DFT results

| Compound | Space group | Case | Method | Nearest-neighbour W–Te distance, charge state +2 [Å] | Δr(W) from the lattice site, q = +2 [Å] | Nearest-neighbour W–Te distance, charge state +1 [Å] | Δr(W) from the lattice site, q = +1 [Å] | Nearest-neighbour W–Te distance, charge state 0 [Å] | Δr(W) from the lattice site, q = 0 [Å] |
|---|---|---|---|---|---|---|---|---|---|
| CdMg3Te4 | P-43m | W substitutional on Mg, alloy with an ordered atomic arrangement | HSE06 | 2.64 | 0.01 | 2.68 | 0.08 | 2.75 | 0.01 |